{"formula": "HCOOH* + F* → HCOO* + HF* on Ir(211) predosed to 12.8 F per nm²", "case": "in-plane cell area 1.09 nm²", "xc": "optB88-vdW//rev-vdW-DF2", "remark": "the same calculation in rev-vdW-DF2 missed its lab check on clean surfaces' barriers; the layer rearranges into a higher form than its reference, and a lower one may exist; it binds differently on the clean surface; the clean surface's value is doubtful", "TS energy shift, covered minus clean surface, gas-referenced [eV]": 1.78}
{"formula": "bond cleavage in H2O2* yielding OOH* and H* on the (111) facet of Rh after preadsorption of 1.9 C5H4Et per nm²", "case": "in-plane cell area 1.57 nm²", "xc": "RPBE//rev-vdW-DF2", "remark": "a reactant or product has no intact minimum; the clean surface's cell may differ in width; the clean surface's value is doubtful", "TS energy shift, covered minus clean surface, gas-referenced [eV]": -0.17}